compound	space group	case	method	remark	result
first-order saddle point for water cleavage of the In-N bond of InCl2(H2O)-NHIn(OH)2(H2O) (a cluster model of InN) in the aqueous phase	-	3 further explicit waters, in pure water, hydrolysis; at this point: In-N breaks and 2 H transfers	B3LYP-D4/C-PCM	-	r(In–N_leaving) 2.878 Å; imag. freq. (abs. value) 163 1/cm
Σ3 (111)[1-10] symmetric tilt grain boundary in L12 Al3Sc	-	extension normal to the interface at 0 K, in-plane cell vectors frozen, 40-site bicrystal, minimum width 5.8 Å, interfaces 12 Å apart, 450 eV kinetic energy cutoff, strain relative to the solute-free bicrystal length, tensile stress positive	RPBE	not fully relaxed	normal stress σ_n (ε = 21%) 8.6 GPa
the reaction SiH2Br2* → SiHBr2* + H* on Si-terminated ZrSi2(021) (axes c < a < b)	-	-	optB88-vdW//rev-vdW-DF2	the same calculation in rev-vdW-DF2 missed its lab check	energy barrier for the surface reaction from the adsorbed initial state 0.17 eV; transition-state energy referenced to the vapor-phase reactant -0.41 eV
a-MgAl2O4	-	reaction Mg-O + HF → Mg-F + H-O of one molecule with one Mg-O bond, one 2.32 Å bond taken as typical, Mg (attacked, 6 O neighbours) and O (leaving, 2 Al and 2 Mg neighbours at 84°, 91° and 134° to the bond), once reacted	r2SCAN+rVV10	a learned potential made the glass; other bonds change too; the molecule falls apart with no barrier	Bader charge on the attacked Mg atom 1.70 e; Bader charge on the leaving O atom -1.54 e; AIM charge on the fluorine atom from the reactant molecule -0.91 e; AIM charge on the hydrogen atom being transferred 0.65 e
ScF3 (100) facet at its site of sixfold coordination	-	top Sc atom (originally bonded to 6 F) carrying 2 HCOO (the surface has 2 F fewer), A = 1.62 nm² per surface cell	r2SCAN+rVV10	-	QTAIM charge of the Sc atom 2.26 e; total net charge on the ligands (Bader) -1.42 e; distance the Sc atom is displaced outwards -0.20 Å; minimum Sc-surface bond length 2.01 Å; number of surface bonds retained by the Sc atom 4
ZrSiO4	I41/amd	F on O's site next to interstitial H, charge 0, C1 symmetry, local vibrational mode: the 4th highest of 4, a bend or wag of H across its bond to Si, in a phonon gap	r2SCAN meta-GGA	its lab check passed, but had no case like this	harmonic frequency ω 803 1/cm
amorphous Ga2O3	-	O atom (bonded to 3 Ga; to 4 Ga without the defect; 2.61 Å from the defect) at interstitial H (charge -1; as H on metal; nearest metals Ga at 1.5 Å, Ga at 2.5 Å, Ga at 2.8 Å, Ga at 3.0 Å and Ga at 3.2 Å)	r2SCAN meta-GGA	not checked against measurements; a learned potential made the glass; usually not the lowest form at this charge; includes a lasting rearrangement of the glass; without the cell's charged background, about 0.2 eV higher per unit of positive charge; with the core hole its sign may differ	O 1s binding energy shift without final-state effects, relative to the O average in the defect-free film 0.41 eV; change in the atom's initial-state O 1s binding energy on introducing the defect 0.20 eV
rhenium	No. 194	freestanding 0.89 nm thick membrane with (0001) surface orientation, made, 4-layer slab	PBEsol + non-self-consistent spin-orbit coupling on rescaled r2SCAN geometries	-	density of states at the Fermi level 0.619 states/(eV atom)